DFT results

HSE06 + SOC predicts that Al0.6875Ga0.3125N/Al0.5625Ga0.4375N on GaN(0001) (remark: this method failed a lab check: barrier for holes) has a hole barrier from the first layer into the second of -0.059 eV.